r²SCAN run on Na2H2SSe (Pm) finished: average Na-site bond length (10 nearest neighbors) = 2.956 Å